Calculated properties

When a neutral Sn vacancy in intermetallic YPdSn (space group P31m) (supercell of 27 atoms) is calculated with DFT (r2SCAN), the density of states within about 0.4 eV of the Fermi energy is 0.460 states/eV per atom.
When neutral Sn on the Pb site in lead cadmium tin sulfide Pb2CdSn2S5 (space group C2/m) (30-atom supercell, referenced to the pure elements) is calculated with DFT-PBEsol, the E_form is 0.19 eV.